Computed values

At the DFT (r2SCAN) level, Ca1 Cu1 Ga2 Zn1 (space group I-4m2, tetragonal) shows a compression modulus of 72 GPa.